rock salt BaTe, -2% biaxial strain in the (001) plane by WC (remark: doubtful) → electron effective mass 0.32 mₑ